Formula; Space group; System; Method; Remark; Specific surface energy [J/m^2]
Pt7Ni2; P-31m; (11-20) surface, 4.7 Å film; HSE; doubtful: it includes the strain energy of another functional's geometry; 2.0
Sn2SSe2Te; Imm2; (110) surface, 16.3 Å film; N12; doubtful: it includes the strain energy of another functional's geometry; 0.2
ZnSb2(001); P21/c; 4.3 Å film; BEEF-vdW; doubtful: it includes the strain energy of another functional's geometry; 0.4
In3Al2N3P2(010); Cm; 7.2 Å film; optB88-vdW; doubtful: it includes the strain energy of another functional's geometry; 1.0
Ba2AuCu; R3m; (11-20) surface, 6.8 Å film; DFT-LDA; -; 0.9
La4RhPd(101); P4/mcc; 4.7 Å film; HSEsol; doubtful: it includes the strain energy of another functional's geometry; 0.8
SrNiSiN(100); P4/nmm; 3.7 Å film; SevenNet-0 (machine-learned potential); -; 0.8
KCuS(001); Pnma; 6.2 Å film; PBEsol+D3; doubtful: it includes the strain energy of another functional's geometry; 0.4